{"compound": "Y3AlO6", "space_group": "R-3", "method": "DFT-HSE06", "magnetic moment per atom [Bohr magnetons per atom]": 0.00}
{"compound": "SmPdH3", "space_group": "Cmcm", "method": "HSE06+D3", "remark": "4f moments left out", "magnetic moment per atom [Bohr magnetons per atom]": 0.00}